Calculated properties

Task: estimate the r2SCAN+rVV10 result for a C atom (bonded to 2 O and C) of intact adsorbed acetic acid on Pd(111) (clean surface) (at a coverage of 0.95/nm²).
Answer: shortest C–O bond 1.23 Å, maximum C–O bond length 1.31 Å, interatomic distance between bonded C atoms 1.49 Å and vertical distance above the highest heavy atom of the adsorbate-free surface 3.1 Å

Q: What does PBEsol on rescaled r2SCAN geometries give for a suspended 1.32 nm diameter [001]-oriented nanowire of Si<sub>2</sub>Zr [Cmcm] (30 atoms per unit cell, composition Zr<sub>10</sub>Si<sub>20</sub>)?
A: The g(E<sub>F</sub>), electronic density of states per atom at the Fermi level is 0.413 states/(eV atom).

Task: estimate the r2SCAN+rVV10 result for Dy-doped rutile TiO<sub>2</sub> with 1 Dy replacing Ti and 1 interstitial H per 16 formula units (lowest-energy configuration in the search, zero-stress geometry, symmetry P1, a ≤ b along the parent rutile axes) (remark: not checked against measurements; the rutile cell can't hold a distortion that may lower it).
Answer: lattice constant a 4.586 Å, lattice parameter b 4.661 Å, cell length c 2.992 Å, V/Z 31.97 Å³ and maximum lattice angle deviation from 90° 0.9 deg

Q: What does DLPNO-CCSD(T)/CBS//B3LYP-D4 plus ωB97M-V/SMD solvation give for the aqueous cleavage of the Si-P bond of Si(OH)3-PH2 (a cluster model of phosphorus-doped silicon) by F⁻ (3 further explicit waters, etchant at 1 mol/L, associative path) (remark: this method missed its lab check)?
A: The G(product complex) − G(separated reactants) at 25 °C is -54.4 kJ mol⁻¹.

Task: estimate the transition-state theory with Eckart tunneling on PBE0-D3(BJ)//ωB97X-D3(BJ) result for the gas-phase insertion MoH2(EtCp)2 + SiF2 → MoH(SiHF2)(EtCp)2 (remark: the same calculation in ωB97M-V missed its lab check on rates; part of the path wasn't followed, so the barrier may be higher; may be far slower at low pressure).
Answer: log₁₀ of the second-order rate constant (cm³ molecule⁻¹ s⁻¹) in the infinite-pressure limit at 100 °C -16.5, log₁₀ of the second-order rate constant (cm³ molecule⁻¹ s⁻¹) in the infinite-pressure limit at 200 °C -16.2, log₁₀ of the second-order rate constant (cm³ molecule⁻¹ s⁻¹) in the infinite-pressure limit at 300 °C -16.0 and log₁₀ of the second-order rate constant (cm³ molecule⁻¹ s⁻¹) in the infinite-pressure limit at 400 °C -15.8

Q: What does RPBE//rev-vdW-DF2 give for Ni(CH<sub>3</sub>N(CH<sub>2</sub>)CH<sub>2</sub>CH<sub>2</sub>N(CH<sub>3</sub>)CH<sub>3</sub>)Cl<sub>2</sub>* dissociation to NiCl<sub>2</sub>* and CH<sub>3</sub>N(CH<sub>2</sub>)CH<sub>2</sub>CH<sub>2</sub>N(CH<sub>3</sub>)CH<sub>3</sub>* on Al-terminated NiAl(100)?
A: The reaction barrier measured from the adsorbed reactant is 0.51 eV.

Q: What does B2GP-PLYP-D3(BJ)//ωB97X-D3(BJ) give for the gas-phase dissociative ionization e⁻ + SbH(NEtMe)2 → Sb(NEtMe)2⁺ + H + 2 e⁻ (remark: not checked against measurements)?
A: The thermochemical onset at 0 K is 8.38 eV.

Q: What does PBEsol on HSE06 geometries give for an interstitial rhodium atom (Rh<sub>i</sub>) in 4H-CSi [P6<sub>3</sub>mc] (4H polytype, charge 0, spin 1/2, about C1 symmetry, nucleus: Si with 4 C at 1.85 to 2.01 Å and 1 Rh at 2.30 Å, 1.93 Å from the atom with the most spin) (remark: the isotropic part lacks core polarization)?
A: The isotropic ²⁹Si hyperfine parameter A<sub>iso</sub> is 10.4 MHz and the anisotropic ²⁹Si hyperfine constant b (A∥ = a + 2b) is 0.31 MHz.

Q: What does r2SCAN with HSE06 band edges give for Ge on Pb's site in PbZrO3 [Pbam] (on the 4g site with 4 O neighbours at a mean 2.50 Å, with the pure elements as reservoirs) (remark: not checked against measurements)?
A: The formation energy for E<sub>F</sub> in the middle of the band gap is 0.49 eV and the favoured charge state with the Fermi energy at the middle of the band gap is 0.00 e.

Q: What does r2SCAN+rVV10//rev-vdW-DF2 give for gaseous MgC18H40N2Si2 in the saturated vapor over solid Mg2(C9H20NSi)4 (C9H20NSi has SMILES C[Si](C)(C)[N-]C1CCCCC1) (molecular crystal in the P-1 structure, primitive cell of 1 formula unit) (remark: the same calculation in rev-vdW-DF2 missed its lab check on differences between like compounds; melting and decomposition are ignored; a very soft mode may overstate the entropy and pressure)?
A: The molar fraction at a saturation vapour pressure of 1 Torr is 0.98.

Task: estimate the optB86b-vdW result for a bilayer of α-In2Se3-type Ga2S3 (fourfold side down) on α-In2Se3-type Ga2S3 (fourfold side up) sliding from AcBbA BaAcB to AcBbA CbBaC stacking (sites labeled bottom to top, uppercase for anions and lowercase for cations) (remark: not checked against measurements).
Answer: peak interlayer shear stress (out of AcBbA CbBaC stacking) 335 MPa

Q: What does ωB97X-D3(BJ) give for the gas-phase insertion pathway from SiH(CH<sub>3</sub>)<sub>3</sub> + SiHCl to CH<sub>3</sub>SiH(CH<sub>3</sub>)SiHClCH<sub>3</sub>?
A: The Si Hirshfeld charge (reaction site, product) is 0.25 e.

Q: What does r²SCAN give for an In atom (bonded to 5 O; 3.75 Å from the defect) at interstitial H (charge -1; as a hydroxyl; nearest metals Ga at 2.7 Å, Ga at 2.7 Å, In at 2.8 Å, In at 2.8 Å and Ga at 3.2 Å) in amorphous In-Ga oxide (In:Ga = 3:1) (remark: not checked against measurements; a learned potential made the glass; metals trap two of the electrons, and in HSE06 such forms are almost never as stable as charge +1; includes a lasting rearrangement of the glass; without the cell's charged background, about 0.2 eV higher per unit of positive charge; with the core hole its sign may differ)?
A: The In 1s binding energy shift in the initial-state approximation, relative to the In mean in the pristine film is -0.11 eV and the In 1s binding energy shift without final-state effects, relative to the same atom in the absence of the defect is 0.13 eV.

Task: estimate the BEEF-vdW on rescaled rev-vdW-DF2 geometries result for Sc-terminated ScSi(010) with one Si atom 0.4 Å below the surface replaced by Ga (c < a < b setting) (remark: the same calculation in rev-vdW-DF2 missed its lab check on pure metals; run without spin, though it may be magnetic).
Answer: substitution energy of Ga for Si (Ga referenced to gas-phase GaH<sub>3</sub> minus 3/2 H<sub>2</sub>, Si to solid Si) -1.19 eV and segregation energy relative to the equivalent site 5.4 Å below the surface (negative if this site is favored) -0.30 eV

Task: estimate the r²SCAN result for decohesion at a (001) layer of cobalt atoms substituting for molybdenum in MoSi<sub>2</sub> [I4/mmm] (C11b-type structure, Co coverage 2.44 nm⁻² (1 per 4 in-plane primitive cells), neutral supercell, cut across a 1.33 Å interplanar gap, both faces Si-terminated).
Answer: largest magnetic moment on any atom after rigid separation by 0.25 Å 1.17 μ_B, largest magnetic moment on any atom after rigid separation by 0.45 Å 1.23 μ_B, largest magnetic moment on any atom after rigid separation by 0.55 Å 1.26 μ_B, largest magnetic moment on any atom after rigid separation by 0.65 Å 1.29 μ_B, largest magnetic moment on any atom after rigid separation by 0.9 Å 1.37 μ_B and largest magnetic moment on any atom after rigid separation by 1.4 Å 1.32 μ_B

Q: What does HSE06 give for the calcium-zirconium pair (Ca<sub>Al</sub>–Zr<sub>Al</sub>) in wurtzite AlN [P6<sub>3</sub>mc] (charge +1, spin 1/2, about C1 symmetry, nucleus: Zr with 4 N at 1.99 to 2.07 Å, part of the defect, 4.73 Å from the atom with the most spin) (remark: the isotropic part is numerically unsure by about 3 MHz; the isotropic part lacks core polarization)?
A: The ⁹¹Zr principal hyperfine coupling constant of smallest magnitude is -0.06 MHz, the ⁹¹Zr hyperfine interaction tensor eigenvalue of second-largest magnitude is 0.07 MHz and the largest-magnitude principal value of the ⁹¹Zr hyperfine tensor is 0.17 MHz.

Task: estimate the HSE06 on r2SCAN geometries result for S-doped AlAs (F-43m, 6.25% of As sites substituted, 1.4×10²¹ cm⁻³) (without spin-orbit coupling, periodic arrangement of neutral dopant atoms, undoped bulk r2SCAN cell dimensions) (remark: not checked against measurements).
Answer: v<sub>doped</sub>/v<sub>undoped</sub> (band velocity at the Fermi surface, supercell folding corrected) 1.02, unfolded-band spectral weight at k<sub>F</sub> 95 %, S character of the band at the Fermi surface 4.7 % and projected weight of the undoped band on the atom to be replaced, at the Fermi surface 2.2 %

Q: What does r2SCAN on r2SCAN+rVV10 geometries give for a C atom (bonded to 3 H and C; one of 2 alike) of intact adsorbed acetylacetone (enol) on hydroxylated hexagonal La<sub>2</sub>O<sub>3</sub>(0001) (10.0 OH/nm²) (at a coverage of 0.83/nm²) (remark: one of several forms of this termination; the surface is metastable, as it has a lower form; at best metastable, as a reacted form is lower; a bond of the surface opens; a little less sure, as it converged slowly)?
A: The q<sub>Bader</sub>(C) with the core hole (hole charge included) is -1.08 e and the adsorbate Bader electron gain in the core-hole state (overstates charge transfer) is 0.18.

Task: estimate the rev-vdW-DF2 result for the band of the rock of CH3 bonded to Hf (the higher in wavenumber of 2 such; one mode per cell) at the reacting site after the step O-H* + Hf(MeCp)2Me(OMe) → O-Hf(MeCp)2Me* + MeOH on Q³ α-cristobalite SiO<sub>2</sub>(101) surface (4.9 SiOH nm⁻²) (cell area 1.6 nm²) (remark: not checked against measurements; the product may have lower forms).
Answer: infrared band strength per cell for out-of-plane polarisation 0.6 km/mol

Task: estimate the harmonic transition-state theory on rev-vdW-DF2 result for the reaction Si2H6* → 2 SiH3* on Co/Si-terminated CoSi(100) precovered with 3.2 Me-amd per nm² (1.56 nm² cell, Me-amd: N,N'-dimethylacetamidinate) (remark: this method missed its lab check on clean surfaces' barriers; it may split as it lands; the layer has a lower arrangement that the search missed; the saddle has no imaginary mode on a rigid slab).
Answer: log10 k<sub>fwd</sub> (s⁻¹) at 200 °C 9.4, log10 k<sub>fwd</sub> (s⁻¹) at 300 °C 10.0 and log10 k<sub>fwd</sub> (s⁻¹) at 400 °C 10.4

Q: What does HSE06 (partly with r2SCAN force constants) + T-matrix and Boltzmann transport give for Co on In's site in ZnInGaO4 [R3m] (ordered model, charge +1, 1 unpaired electron, no free-carrier scattering, 1e20 defects/cm³) (remark: the same calculation in r2SCAN missed its lab check on dopants that give free carriers; the defect's scattering is probably a little low; leaves out scattering by the defect's spin or reorientation; the change in the bonds probably reaches beyond the atoms calculated; the real, disordered material conducts heat much less well)?
A: The in-plane (⊥ c) lattice thermal conductivity at 300 K is 24.6 W/(m K) and the κ<sub>ph</sub>(300 K) along c is 16.4 W/(m K).

Task: estimate the HSE06 result for gallium-site silver (Ag<sub>Ga</sub>) in CuAu-I ordered As<sub>2</sub>GaIn (spin state with total moment 1 μB for defect charge -1 and 0 μB for defect charge -2).
Answer: (2-/-) charge transition level above the VBM 0.48 eV and (2-/-) charge transition level below the CBM 0.14 eV

Q: What does r²SCAN give for a Ga atom (bonded to 4 O; 3.59 Å from the defect) at an O vacancy (charge 0; the missing O was bonded to 1 In and 2 Ga; nearest metals Ga at 1.4 Å, Ga at 1.5 Å, In at 3.3 Å, In at 3.4 Å and Ga at 3.5 Å) in amorphous In-Ga-Zn-O (In:Ga:Zn = 1:2:1) (remark: such values missed their lab check; a learned potential made the glass; includes a lasting rearrangement of the glass)?
A: The nuclear quadrupole coupling constant C_Q of ⁷¹Ga is 22.8 MHz and the EFG asymmetry parameter η is 0.57.

Task: estimate the HSE06 result for vanadium (V, which isn't a vacancy) on Al's site in rhombohedral LaAlO3 [R-3c] (in its lowest form at each charge) (remark: rough, as the host's stress is far from linear; not checked against measurements).
Answer: relaxation volume ΔV<sub>rel</sub> of the 0 charge state 6.3 Å³